DFT results

| formula | symmetry | theory | remark | CsPbBr3–KPbBr3 mixing energy (Amm2 endmembers as reference) [meV/atom] |
|---|---|---|---|---|
| cesium potassium lead bromide CsKPb2Br6 | Amm2, orthorhombic | DFT (PBEsol) | doubtful: the cell and its end members may not have kept one structure | 2.724 |